Computed values

r²SCAN-D4/SMD//B3LYP-D4 gives acid hydrolysis of the Ge-Ge bond of GeH(GeH$_{3}$)$_{2}$-GeH$_{3}$ with H$_{3}$O⁺ in aqueous solution (germanium cluster model) (3 additional explicit water molecules, 1 M etchant, dissociative pathway) (remark: this method missed its lab check; no saddle was found, so a constrained structure stands in for it) a free energy of the second transition state (formation of the Ge–O bond) relative to the isolated reactants at 25 °C of 148.0 kJ mol⁻¹.

LDA gives a WSi$_{2}$N$_{4}$ homobilayer, layers parallel, sliding from AbBcBbA BcCaCcB into AbBcBbA CaAbAaC stacking (anion sites in capitals, lowest plane first, at a biaxial strain of -4%) (remark: not checked against measurements) a monolayer C$_{11}$^2D of 724.3 N/m and a monolayer C$_{12}$^2D of 248.8 N/m.